Calculated properties

Formula & System & Method & Remark & Result \\
\hline
otherwise H-covered Si(110) & band of the bend of SiH bonded to three Si (4 modes per cell) at the reacting site before the step SiH2Cl2(g) → SiH2Cl* + Cl* (at two bonded surface atoms (bare Si and bare Si)), 1.3 nm² cell & r²SCAN+rVV10 & not checked against measurements; this method's intensities are noisy on Si and Ge, and weak ones by twofold or more & infrared intensity (per cell, field normal to the surface) 1.6 km/mol \\
OH-terminated amorphous SiO2 (4.1 OH nm⁻²) & band of the bend of CH bonded to two C and Hf (mixed with the C-C stretch of CH bonded to two C and Hf; the 3rd highest in wavenumber of 6 such; 2 modes per cell) at the reacting site after the step O-H* + O-Hf(C5H5)(NMe2)2* → (O)2Hf(C5H5)(NMe2)* + HNMe2 (earlier: HfCp(NMe2)3 binds at O-H and loses NMe2 as HNMe2), cell area 1.5 nm² & r²SCAN+rVV10 & not checked against measurements; one small patch, and a learned potential made the glass; the product may have lower forms & infrared intensity (per cell, field normal to the surface) 3.0 km/mol \\
bare (0001) surface of β-Si3N4 & band of the C-C stretch of CH3 bonded to C (mixed with the rock of CH3 bonded to C; N-C stretch of CH3 bonded to N; the higher in wavenumber of 2 such; one mode per cell) at the reacting site after the step Hf(NEtMe)4 → Hf(NEtMe)3* + NEtMe*, cell area 1.5 nm² & rev-vdW-DF2 & not checked against measurements; the product may have lower forms & infrared intensity (per cell, field normal to the surface) 1.1 km/mol \\
hydroxylated α-Al2O3(0001) with a bridging OH density of 15.3 nm⁻² & band of the O-H stretch of weakly hydrogen-bonded OH bonded to two Al (the higher in wavenumber of 2 such; 2 modes per cell) at the reacting site after the step O-H* + MoOCl4 → O-MoOCl3* + HCl, cell area 1.4 nm² & DFT-PBEsol & not checked against measurements; the product may have lower forms; rough, from few k-points & infrared intensity (per cell, summed over both in-plane directions) 700 km/mol \\